According to rev-vdW-DF2, the reaction Cu(hfac)(vtms)* → Cu(CF3C(O)CC(CF3)O)(vtms)* + H* on Al-terminated θ-CuAl2(001) precovered with 21.9 Cu per nm² (1.83 nm² cell, hfac: hexafluoroacetylacetonate, vtms: vinyltrimethylsilane, SiC5H12) (remark: the surface itself rearranges; counts from the reactant's rearranged layer; the top may be too high, as its layer is in a higher form than the reactant's; the layer is metastable) has a C-H bond length in the transition state (breaking bond) of 1.43 Å, an imaginary frequency of the transition state (magnitude, rigid slab) of 863 cm⁻¹, a net Bader charge of the adsorbate at the transition state of -0.76 e and a ΔZPE‡ (forward) of -0.17 eV.